First-principles data

| Crystal | Space group | System | Method | Remark | Result |
|---|---|---|---|---|---|
| O dangling bond (backed by one Si) with added F near the interface of SiO2 on the polar faces of 4H-SiC | - | 3.3 Å from interface 1 on the amorphous SiO2 side, Si-face (0001) 4H-SiC/SiO2 interface | HISS | one site in one model; the site was built around H, so may be tight; a lower structure may be missing; the passivant doesn't stay bonded at the defect; the defect moves or rebonds away from this site; its depth differs with its charge; not checked against measurements | binding energy (positive if bound) relative to a free F atom (charge -1 before and after) 4.71 eV; binding energy (positive if bound) relative to a free F atom (Fermi level at the VBM of 4H-SiC) 6.61 eV; binding energy (positive if bound) relative to a free F atom (Fermi level at mid-gap of 4H-SiC) 4.71 eV; binding energy (positive if bound) relative to a free F atom (Fermi level at the CBM of 4H-SiC) 4.89 eV |
| cubic Al1 Ni1 | No. 221 | Ru on one Ni site paired with O displaced from the center of a second, vacant Ni site, structure type: CsCl, supercell: 108 sites, pair distance: 3.25 Å, site-to-site distance: 2.86 Å, shared host neighbors: 2, O coordination: 4 Al + 1 Ni | PBEsol on rescaled r2SCAN geometries | not checked against measurements; may include binding to the vacancy beside O | binding energy (positive if they attract) -0.060 eV |
| N vacancy with added O near the interface of Si3N4 on the polar faces of GaN | - | 1.4 Å into the GaN from its (0001) gallium-face interface with Si3N4 (interface 1) | HISS | one site in one model; shallow levels aren't counted | stable charge across the gap of GaN 1 e |
| Rh(Me-amd)(CO)2 adsorbed on Rh(111) precovered with 5.1 C2H5 per nm² | - | 1.57 nm² cell, Me-amd: N,N'-dimethylacetamidinate | optB88-vdW//rev-vdW-DF2 | the same calculation in rev-vdW-DF2 missed its lab check on clean surfaces; a ligand is bound by another atom than usual | adsorption energy (negative if bound) -1.58 eV; change in adsorption energy from the clean surface (positive if weaker) 1.93 eV |
| TiN(111) with a complete O monolayer at the would-be N positions and 1/3 ML of H bound to O | - | C atom (in C12H35HfN4; bonded to 3 H and N; one of 4 alike) of reacted Hf(NEtMe)4 (turned into C12H35HfN4 (with H3 from the slab, on O)), θ = 0.62 nm⁻² | r2SCAN ΔSCF on r2SCAN+rVV10 geometries | not checked against measurements; an idealized termination; other products may be lower | initial-state part of the C 1s shift (relative to C bonded to 3 H and N in gaseous Hf(NEtMe)4, a mean over 4 such atoms, after adding the adsorbate-free surface's work function) 1.25 eV |
| 2×1-reconstructed (100) face of silicon with one hydrogen atom chemisorbed on every dimer atom | - | gain peak (mostly the C-H stretch of CH bonded to two C) in the infrared difference spectrum (after less before, reacting groups only, field normal to the surface, 20 cm-1 line width) of the step Si-H* + Ir(acac)3 → Si-Ir(acac)2* + Hacac, 1.2 nm² supercell | r2SCAN+rVV10 | the product may have lower forms | harmonic wavenumber 3178 cm-1 |
| NH3* dissociation to NH2* + H* on PF3/Ir(111) with 2.9 PF3 species/nm² | - | 1.03 nm² surface supercell | RPBE//rev-vdW-DF2 | any barrier to entering the layer is left out | energy of the transition state relative to the gas-phase reactant 0.69 eV |
| an O vacancy near the interface of orthorhombic Hf0.5Zr0.5O2(100) on amorphous Al2O3 | - | 5.1 Å into the amorphous Al2O3 from interface 1, total charge 0, reaction: the O vacancy + H2 → 2 H on its cations | HSE | one path at one site in one model; may include a change elsewhere in the stack; not checked against measurements | energy of the final state relative to the neutral site alone and H2 in the gas -1.01 eV |
| amorphous In-Ga-Zn oxide (In:Ga:Zn = 1:4:1) | - | O atom (bonded to 2 Ga and 2 Zn at 1.88 to 2.15 Å), defect-free, quenched sample 7 | HSE06 on r2SCAN geometries | such values missed their lab check; a learned potential made the glass | quadrupole coupling C_Q of ¹⁷O -1.63 MHz |
| ordered Hf0.5Zr0.5O2 | No. 7 | W–vacancy defect pair (W_{Hf}–V_{O}), polar orthorhombic phase, Hf and Zr in alternate (001) planes, charge +3, spin 1/2, on the O site with 2 Hf and 2 Zr at a mean 2.19 Å, about C1 symmetry, nucleus: Hf with 7 O at 1.98 to 2.83 Å, 3.96 Å from the atom with the most spin | PBEsol on HSE06 geometries | hardly checked against measurements for such a metal; the isotropic part lacks core polarization | isotropic ¹⁷⁷Hf hyperfine coupling a 2.25 MHz; axial ¹⁷⁷Hf hyperfine coupling b (A∥ = a + 2b) 0.55 MHz |
| a 3-atom Mn cluster on α-cristobalite SiO2(101) with 4.9 F per nm² | - | lowest heaped or upright form | r2SCAN+rVV10 | - | shortest Mn-Mn distance within the cluster 2.54 Å; shortest distance to a surface F atom 2.02 Å; net Bader charge on the cluster 1.24 e; net Hirshfeld spin moment on the cluster 4.7 μB; adhesion energy against the free cluster frozen in this shape (positive if bound) 1.21 eV |
| HCOO on Ru(10-15) at an initial Cp coverage of 1.8 nm⁻² | - | 1.69 nm² surface supercell | r2SCAN+rVV10//rev-vdW-DF2 | the same calculation in rev-vdW-DF2 missed its lab check on clean surfaces; the clean surface's cell may differ in width | change in adsorption energy from the clean surface (positive if weaker) -0.16 eV |
| baddeleyite-type HfO2 | - | Al–Ca defect pair (Al_{Hf}–Ca_{Hf}), charge -3, atom: Ca with 7 O at 2.21 to 2.48 Å, part of the defect | HSE06 ΔSCF on r2SCAN geometries | such values missed their lab check, which had only other elements | core-level Ca 2p binding-energy shift (relative to Ca on Hf's site at charge -2) 0.13 eV |
| hexagonal B2 Hf1 | No. 191 | Os dopant on a B site (Os_{B}) | r²SCAN | - | Bader charge of Os -1.60 e; magnetic moment of Os 0 μB; relaxation volume 19.1 Å³; shortest Os-B distance 2.01 Å; shortest Os-Hf distance 2.60 Å |
| the aqueous oxidation of the Ge-Si bond of Ge(SiH3)(OH)2-SiH3 (a cluster model of SiGe) by H2O2 | - | 6 further explicit waters, etchant at 1 mol/L, multistep oxidation | PBE0-D3(BJ)/SMD//B3LYP-D4 | this method missed its lab check | Gibbs energy of the first intermediate relative to the separated reactants (with the bond whole, 25 °C) 74.9 kJ/mol; Gibbs energy of the second intermediate relative to the separated reactants (with the bond whole, 25 °C) 47.3 kJ/mol; Gibbs energy of the third intermediate relative to the separated reactants (with the bond broken and nothing in its place, 25 °C) 39.9 kJ/mol; Gibbs energy of the fourth transition state relative to the separated reactants (Ge-O forms, O-O breaks and 2 H transfers, 25 °C) 73.3 kJ/mol |
| fluorite CaF2 | - | K at an interstitial site (K_{i}), dopant-favourable growth limit, μ_K − μ_K(elemental) = 0 eV | r2SCAN with HSE06 band edges | a lower state may be missing; not checked against measurements | formation energy with Fermi level at valence band top (charge +1) -4.34 eV; formation energy with Fermi level at valence band top (charge -1) 13.58 eV; formation energy with Fermi level in mid gap 0.38 eV |